DFT results

Q: What does r2SCAN+rVV10 give for orthorhombic silicon diphosphide in Pnma?
A: The density ρ is 3.04 g/cm^3, the energy above the lowest-energy combination of other phases is 113 meV per atom, the cohesive energy is 4.03 eV atom⁻¹ and the DOS(E_F) is 0.19 per eV per atom.

Task: estimate the DFT (PBE) result for tetragonal Cs2Tl(BF4)3 in P-4m2.
Answer: density ρ 3.66 g/cm^3, energy above the lowest-energy combination of other phases 11 meV per atom and cohesive energy 4.90 eV atom⁻¹

Task: estimate the DFT (r2SCAN) result for monoclinic V4Os2BeAl in Pm.
Answer: density ρ 10.04 g/cm^3, energy above the lowest-energy combination of other phases 79 meV per atom, cohesive energy 5.66 eV atom⁻¹ and DOS(E_F) 0.45 per eV per atom

Task: estimate the r2SCAN+U result for tetragonal Tl4Ti3F13 in I-4m2.
Answer: density ρ 5.81 g/cm^3 and energy above the lowest-energy combination of other phases 40 meV per atom

Task: estimate the DFT (r2SCAN) result for cubic TlBa2SbO6 in Fm-3m.
Answer: density ρ 7.76 g/cm^3, energy above the lowest-energy combination of other phases 5 meV per atom and cohesive energy 4.68 eV atom⁻¹

Task: estimate the DFT (r2SCAN) result for Cs2Mn3S4 in Ibam.
Answer: density ρ 3.89 g/cm^3, energy above the lowest-energy combination of other phases -86 meV per atom and cohesive energy 3.87 eV atom⁻¹
Measurements on Cs2Mn3S4 (Ibam) find a density of 3.86 g/cm³ (orthorhombic, single crystal, X-ray).

Task: estimate the DFT (PBE) result for monoclinic Er2Be6O9 in C2.
Answer: density ρ 5.47 g/cm^3 and energy above the lowest-energy combination of other phases 189 meV per atom

Q: What does DFT (PBE) give for tetragonal LiSi2B in P42/ncm?
A: The density ρ is 2.33 g/cm^3, the cohesive energy is 4.30 eV atom⁻¹ and the DOS(E_F) is 0.00 per eV per atom.

Task: estimate the DFT (r2SCAN) result for orthorhombic MnFeCo2B2 in Fmm2.
Answer: density ρ 7.67 g/cm^3, energy above the lowest-energy combination of other phases 111 meV per atom, cohesive energy 5.17 eV atom⁻¹ and DOS(E_F) 0.57 per eV per atom

Q: What does vdW-DF-cx give for hexagonal NbHSe2 in P63/mmc?
A: The density ρ is 6.25 g/cm^3 and the energy above the lowest-energy combination of other phases is -54 meV per atom.

Q: What does DFT (r2SCAN) give for TlAlF4 in Cmcm?
A: The density ρ is 5.74 g/cm^3, the energy above the lowest-energy combination of other phases is 20 meV per atom and the cohesive energy is 4.77 eV atom⁻¹.
Measurements on TlAlF4 (tetragonal, P4/mmm) find a density of 6.09 g/cm³.

Task: estimate the DFT (PBE) result for Ti2Pb2C in P63/mmc.
Answer: density ρ 8.86 g/cm^3, energy above the lowest-energy combination of other phases 110 meV per atom, cohesive energy 5.22 eV atom⁻¹ and DOS(E_F) 0.96 per eV per atom

Task: estimate the DFT (r2SCAN) result for triclinic FePdF5 in P-1.
Answer: density ρ 4.78 g/cm^3 and cohesive energy 3.95 eV atom⁻¹

Q: What does r2SCAN+U give for tetragonal MnVO4 in I41md?
A: The density ρ is 4.91 g/cm^3.

Q: What does DFT (r2SCAN) give for tetragonal LuCo4B4 in P42/nmc?
A: The density ρ is 8.91 g/cm^3, the energy above the lowest-energy combination of other phases is -10 meV per atom and the DOS(E_F) is 0.33 per eV per atom.

Q: What does DFT (PBE) give for orthorhombic Li9Mn2N8 in Pmm2?
A: The density ρ is 2.31 g/cm^3, the energy above the lowest-energy combination of other phases is 111 meV per atom, the cohesive energy is 3.79 eV atom⁻¹ and the DOS(E_F) is 0.35 per eV per atom.

Q: What does r2SCAN+U give for orthorhombic CsMnF5 in Pnma?
A: The density ρ is 3.86 g/cm^3 and the energy above the lowest-energy combination of other phases is 6 meV per atom.

Task: estimate the DFT (r2SCAN) result for monoclinic LaOsC2 in Cc.
Answer: density ρ 9.72 g/cm^3, energy above the lowest-energy combination of other phases 132 meV per atom, cohesive energy 6.97 eV atom⁻¹ and DOS(E_F) 0.28 per eV per atom

Q: What does r2SCAN+rVV10 give for trigonal calcium dibromide in P-3m1?
A: The density ρ is 3.44 g/cm^3 and the cohesive energy is 4.02 eV atom⁻¹.
In experiments on CaBr2 (Pnnm), the density is 3.353 g/cm³ (given as specific gravity) and the cohesive energy is 3.76 eV per atom (heats of formation).

Task: estimate the r2SCAN+U result for triclinic Li7Fe2O9 in P1.
Answer: density ρ 3.44 g/cm^3 and energy above the lowest-energy combination of other phases 76 meV per atom

Q: What does DFT (r2SCAN) give for tetragonal AgCoMn2Se4 in I-4?
A: The density ρ is 5.16 g/cm^3, the energy above the lowest-energy combination of other phases is 52 meV per atom, the cohesive energy is 3.57 eV atom⁻¹ and the DOS(E_F) is 0.43 per eV per atom.

Q: What does DFT (r2SCAN) give for tetragonal CrPd7Si in P4/nmm?
A: The density ρ is 10.13 g/cm^3, the energy above the lowest-energy combination of other phases is 75 meV per atom, the cohesive energy is 4.37 eV atom⁻¹ and the DOS(E_F) is 0.99 per eV per atom.

Q: What does r2SCAN+rVV10 give for hexagonal LiSr2AuP2 in P-6m2?
A: The density ρ is 5.40 g/cm^3, the energy above the lowest-energy combination of other phases is 55 meV per atom, the cohesive energy is 3.79 eV atom⁻¹ and the DOS(E_F) is 0.15 per eV per atom.

Q: What does DFT (r2SCAN) give for cobalt triphosphide skutterudite?
A: The density ρ is 4.44 g/cm^3, the energy above the lowest-energy combination of other phases is -122 meV per atom, the cohesive energy is 4.23 eV atom⁻¹ and the DOS(E_F) is 0.01 per eV per atom.
When CoP3 (Im-3) is measured, the density is 4.41 g/cm³ (skutterudite, 298 K, X-ray density).